Calculated properties

According to r²SCAN+rVV10, a film of Rh(111) on NaTaO3(010) (orthorhombic perovskite structure) has a spacing of 2.21 Å.
According to r²SCAN+rVV10, a film of Al3Sc(111) on TaN(10−11) (ε-TaN structure) has a spacing of 1.62 Å.
According to r²SCAN+rVV10, a film of Sn(100) on PbWO4(101) (scheelite structure) has a spacing of 2.57 Å.
At the r²SCAN+rVV10 level, Pt(111) on AlN(11−20) (wurtzite structure) shows a spacing of 2.01 Å.
According to r²SCAN+rVV10, Sn(100) on Li2SiO3(100) (lithium metasilicate structure) has a spacing of 2.93 Å.
According to r²SCAN+rVV10, Zr(0001) on LiYF4(112) (scheelite structure) has a spacing of 1.81 Å.
At the r²SCAN+rVV10 level, a film of Os(0001) on TiO2-terminated SrTiO3(001) (cubic perovskite structure) shows a spacing of 2.12 Å.
At the r²SCAN+rVV10 level, a film of In(101) on TiO2(001) (anatase structure) shows a spacing of 1.63 Å.
According to r²SCAN+rVV10, a film of Be(0001) on TiSi2(001) (C49 structure) has a spacing of 1.81 Å.
At the r²SCAN+rVV10 level, a film of CuAu(101) on ZrO2(210) (polar orthorhombic hafnia structure) shows a spacing of 1.99 Å.
At the r²SCAN+rVV10 level, Sn(100) on Al-ended Ti2AlC(0001) (211 MAX structure) shows a spacing of 2.53 Å.
According to r²SCAN+rVV10, a film of Ru(0001) on LaOCl(001) (matlockite structure) has a spacing of 2.32 Å.
According to r²SCAN+rVV10, a film of Mo(110) on ZnF2(100) (rutile structure) (remark: the interface didn't stay intact) has a spacing of 1.36 Å.
According to r²SCAN+rVV10, a film of Cu(111) on LaScO3(001) (orthorhombic perovskite structure) has a spacing of 1.77 Å.
According to r²SCAN+rVV10, a film of Al(111) on Al2O3(0001) (corundum structure) has a spacing of 2.19 Å.
According to r²SCAN+rVV10, La(001) on YSi(010) (CrB structure) has a spacing of 2.63 Å.
According to r²SCAN+rVV10, a film of Pt(111) on WSi2(001) (molybdenum disilicide structure) has a spacing of 1.84 Å.
At the r²SCAN+rVV10 level, a film of Ir(111) on LaGaO3(120) (orthorhombic perovskite structure) shows a spacing of 1.97 Å.
According to r²SCAN+rVV10, a film of Rh(001) on Sc2O3(110) (bixbyite structure) has a spacing of 1.97 Å.
According to r²SCAN+rVV10, a film of Fe(110) on Y2Si2O7(111) (thortveitite structure) (remark: the interface didn't stay intact) has a spacing of 1.25 Å.
According to r²SCAN+rVV10, Ru(0001) on SiO2(110) (rutile structure) has a spacing of 1.98 Å.
According to r²SCAN+rVV10, Fe(110) on ZrO2(100) (polar orthorhombic hafnia structure) has a spacing of 1.45 Å.
At the r²SCAN+rVV10 level, a film of V(110) on LaInO3(100) (orthorhombic perovskite structure) shows a spacing of 1.31 Å.
According to r²SCAN+rVV10, a film of Re(0001) on CoSi2(111) (fluorite structure) has a spacing of 2.00 Å.